Simulation summary

[MS-PBEl] BaPd4Ge4 (#87): calculated E_gap = 0.0 eV
[r2SCAN] Ru2Rh2Co3 (#160), (11-20)-oriented surface, 3.9 Å thick film (remark: doubtful): calculated E_gap = 0.0 eV
[WC] Sr2Pt4Si3 (#119), (100)-oriented surface, 4.1 Å thick film: calculated E_gap = 0.0 eV
[HSE06] alpha-yttrium fluorosulfide, (100)-oriented surface, 9.3 Å thick film: calculated E_gap = 3.0 eV
[LDA] MgIn6Sn2 (#164), (10-10)-oriented surface, 9.0 Å thick film: calculated E_gap = 0.0 eV
[HSE06] MgTi4N5 (#71), (001)-oriented surface, 7.5 Å thick film: calculated E_gap = 0.0 eV
[HSE06] CsMgTlTe2 (#12): calculated E_gap = 2.0 eV
[HISS] Ni5Ge (Cmmm), (010) surface, 20.7 Å film: calculated E_gap = 0.0 eV
[PBEsol] Mg2Zn3S4O (#5): calculated E_gap = 2.1 eV
[rVV10] zinc molybdate (ZnMoO4) (#15), 2D form, thickness of 2 layers: calculated E_gap = 2.7 eV [experimental value: bulk ZnMoO4 (wolframite, P2/c): band gap = 3.22 eV]
[HSE06] Ti4CoAl3 (#8), (010)-oriented surface, 7.5 Å thick film: calculated E_gap = 0.0 eV
[HSE12s] YCoGa (#189), (10-10)-oriented surface, 17.9 Å thick film: calculated E_gap = 0.0 eV